DFT results

| Crystal | Symmetry | Method | Calculated energy band gap [eV] | experimental value |
|---|---|---|---|---|
| Sr3Ga2Cu2O5Se2 | I4/mmm | HSE | 1.1 | - |
| orthorhombic-I HfO2 | Pbca | DD-r2SCANH | 6.6 | HfO2 (amorphous): band gap = 5.7 eV (electron energy loss spectroscopy) |